Calculated properties

| Formula | Symmetry | Functional | Result | experiment |
|---|---|---|---|---|
| K2CuV2O8 | P21 | r2SCAN+U | crystallographic density Dx 3.05 g/cc | - |
| LiRh3Ga2 | Cmmm | r²SCAN | crystallographic density Dx 9.62 g/cc; E_hull (compound itself excluded from the hull) 47 meV/atom; cohesive energy per atom 4.57 eV per atom; density of states at the Fermi energy 0.32 per eV per atom | - |
| Sc2Mg7Sn | P4/mmm | BEEF-vdW | crystallographic density Dx 2.72 g/cc; density of states at the Fermi energy 0.80 per eV per atom | - |
| Y10Ir3Pd27 | I4/m | r²SCAN | crystallographic density Dx 10.54 g/cc; E_hull (compound itself excluded from the hull) 45 meV/atom; cohesive energy per atom 5.15 eV per atom; density of states at the Fermi energy 0.38 per eV per atom | - |
| Ti16NbRu15 | Fm-3m | r²SCAN | crystallographic density Dx 8.47 g/cc; E_hull (compound itself excluded from the hull) 17 meV/atom; cohesive energy per atom 6.27 eV per atom; density of states at the Fermi energy 0.35 per eV per atom | - |
| Sc4NbC4 | C2/m | r²SCAN | crystallographic density Dx 4.27 g/cc; E_hull (compound itself excluded from the hull) 27 meV/atom; cohesive energy per atom 6.56 eV per atom; density of states at the Fermi energy 0.13 per eV per atom | - |
| Ca2Bi2O7 | Fd-3m | r²SCAN | crystallographic density Dx 6.50 g/cc; cohesive energy per atom 4.44 eV per atom; density of states at the Fermi energy 0.229 per eV per atom | - |
| MnAlB | Cmcm | r²SCAN | crystallographic density Dx 4.89 g/cc; E_hull (compound itself excluded from the hull) 31 meV/atom; cohesive energy per atom 4.63 eV per atom; density of states at the Fermi energy 0.26 per eV per atom | - |
| InVI3 | Cmcm | r2SCAN+U | crystallographic density Dx 5.17 g/cc; E_hull (compound itself excluded from the hull) 42 meV/atom | - |
| Be3AlN3 | P63/mmc | r²SCAN | crystallographic density Dx 3.17 g/cc; E_hull (compound itself excluded from the hull) 76 meV/atom; cohesive energy per atom 5.45 eV per atom | - |
| Ir9CdSn8Bi2 | P-3m1 | r²SCAN | crystallographic density Dx 12.89 g/cc; E_hull (compound itself excluded from the hull) 59 meV/atom; cohesive energy per atom 4.95 eV per atom; density of states at the Fermi energy 0.41 per eV per atom | - |
| NdOs4P12 | Im-3 | r²SCAN | crystallographic density Dx 7.99 g/cc; E_hull (compound itself excluded from the hull) 14 meV/atom; density of states at the Fermi energy 0.28 per eV per atom | - |
| Mg6TiSe8 | Fm-3m | r2SCAN+rVV10 | crystallographic density Dx 4.30 g/cc; E_hull (compound itself excluded from the hull) 28 meV/atom; cohesive energy per atom 3.91 eV per atom | - |
| MgBe10C4N2 | R-3m | r²SCAN | crystallographic density Dx 2.66 g/cc; E_hull (compound itself excluded from the hull) 8 meV/atom; cohesive energy per atom 5.24 eV per atom | - |
| Li2Ni5O6 | P-3m1 | r2SCAN+U+rVV10 | crystallographic density Dx 5.87 g/cc; E_hull (compound itself excluded from the hull) 28 meV/atom | - |
| Mg4GeS2 | Fd-3m | r²SCAN | crystallographic density Dx 2.47 g/cc; E_hull (compound itself excluded from the hull) 241 meV/atom; cohesive energy per atom 3.24 eV per atom | - |
| NiZnSn | F-43m | r²SCAN | crystallographic density Dx 7.93 g/cc; E_hull (compound itself excluded from the hull) 36 meV/atom; cohesive energy per atom 3.29 eV per atom; density of states at the Fermi energy 0.41 per eV per atom | - |
| SrY2Sc2HfO6(O2)3 | Cm | r²SCAN | crystallographic density Dx 5.44 g/cc; cohesive energy per atom 6.28 eV per atom | - |
| ThGe | P6_3/mmc | r²SCAN | crystallographic density Dx 9.06 g/cc; cohesive energy per atom 5.76 eV per atom; density of states at the Fermi energy 0.255 per eV per atom | ThGe (Fm-3m): density 9.17 g/cm³ (theoretical) |
| Y2MgTe4 | R-3m | r2SCAN+rVV10 | crystallographic density Dx 5.27 g/cc; E_hull (compound itself excluded from the hull) 72 meV/atom; cohesive energy per atom 4.36 eV per atom | - |
| alpha-Mg2V2O7 | - | r²SCAN | crystallographic density Dx 3.39 g/cc; E_hull (compound itself excluded from the hull) -10 meV/atom; cohesive energy per atom 5.75 eV per atom | Mg2V2O7 (phase not stated): density 3.1 g/cm³ (298 K) |
| YAg3 | I4/mmm | r²SCAN | crystallographic density Dx 8.51 g/cc; E_hull (compound itself excluded from the hull) 52 meV/atom; cohesive energy per atom 3.39 eV per atom; density of states at the Fermi energy 0.51 per eV per atom | - |
| Rb4SnGeSi2 | I-4 | r2SCAN+rVV10 | crystallographic density Dx 3.50 g/cc; E_hull (compound itself excluded from the hull) 12 meV/atom; cohesive energy per atom 2.78 eV per atom | - |
| NaHf5Ti2Si7Te7 | Cc | r²SCAN | crystallographic density Dx 6.50 g/cc; E_hull (compound itself excluded from the hull) 42 meV/atom; cohesive energy per atom 4.90 eV per atom; density of states at the Fermi energy 0.28 per eV per atom | - |